{"compound": "Pd2BaS4", "space_group": "P2_1/m, #11", "method": "r²SCAN", "ρ_calc [g/cc]": 5.05, "energy above the convex hull of competing phases [meV per atom]": -24, "cohesive energy per atom [eV/atom]": 4.15}
{"compound": "WIrAu2Se6", "space_group": "P2_1/m, #11", "method": "r2SCAN+rVV10", "ρ_calc [g/cc]": 9.49, "energy above the convex hull of competing phases [meV per atom]": 95, "cohesive energy per atom [eV/atom]": 4.25, "density of states at the Fermi level [per eV per atom]": 0.09}
{"compound": "NH4CrCl3", "space_group": "Cc, #9", "method": "r2SCAN+rVV10", "ρ_calc [g/cc]": 2.37, "cohesive energy per atom [eV/atom]": 3.38}
{"compound": "MoSnAu2S6", "space_group": "P1, #1", "method": "r2SCAN+rVV10", "ρ_calc [g/cc]": 5.78, "energy above the convex hull of competing phases [meV per atom]": 55, "cohesive energy per atom [eV/atom]": 3.99}
{"compound": "WTaNaN4", "space_group": "Pnma, #62", "method": "r²SCAN", "ρ_calc [g/cc]": 9.09, "energy above the convex hull of competing phases [meV per atom]": 86, "cohesive energy per atom [eV/atom]": 5.92}
{"compound": "TiHS", "space_group": "P-6m2, #187", "method": "r²SCAN", "ρ_calc [g/cc]": 4.19, "energy above the convex hull of competing phases [meV per atom]": 128, "cohesive energy per atom [eV/atom]": 4.30, "density of states at the Fermi level [per eV per atom]": 0.65}
{"compound": "MoBiSbSe5", "space_group": "P1, #1", "method": "r2SCAN+rVV10", "ρ_calc [g/cc]": 6.23}
{"compound": "NbAlInTe5", "space_group": "P2_1/c, #14", "method": "r2SCAN+rVV10", "ρ_calc [g/cc]": 5.62, "energy above the convex hull of competing phases [meV per atom]": 26, "cohesive energy per atom [eV/atom]": 3.68, "density of states at the Fermi level [per eV per atom]": 0.06}
{"compound": "MgBe4O5", "space_group": "R3m", "method": "r²SCAN", "ρ_calc [g/cc]": 3.08, "energy above the convex hull of competing phases [meV per atom]": 147, "cohesive energy per atom [eV/atom]": 5.94}
{"compound": "Ba3ScRhBi4", "space_group": "C2/m", "method": "r²SCAN", "ρ_calc [g/cc]": 7.50, "energy above the convex hull of competing phases [meV per atom]": 75, "cohesive energy per atom [eV/atom]": 3.67, "density of states at the Fermi level [per eV per atom]": 0.41}
{"compound": "Be2Nb3TiB6", "space_group": "P6/mmm, #191", "method": "r²SCAN", "ρ_calc [g/cc]": 6.00, "energy above the convex hull of competing phases [meV per atom]": 7, "cohesive energy per atom [eV/atom]": 6.56, "density of states at the Fermi level [per eV per atom]": 0.19}
{"compound": "Sc3B4C", "space_group": "C2, #5", "method": "r²SCAN", "ρ_calc [g/cc]": 3.72, "cohesive energy per atom [eV/atom]": 6.34, "density of states at the Fermi level [per eV per atom]": 0.303}